Calculated properties

Compound, Space group, Case, Functional, Remark, Result
MoPI, P63mc, "ultrathin sheet, number of layers: 1", r2SCAN+rVV10, "doubtful: the average over energy may be far from the value at the Fermi level itself, and can even change the other way", density of states within about 0.2 eV of the Fermi level 1.117 states/eV per atom
RhPd2, -, "(0001) thin film, ~14 Å slab cut parallel to {111} of the cubic parent structure, with Ni occupying the outermost Pd sites", r2SCAN+rVV10, -, density of states within about 0.2 eV of the Fermi level 1.067 states/eV per atom; spin polarisation near the Fermi level -58.01 %; largest spin moment on one atom 1.118 μB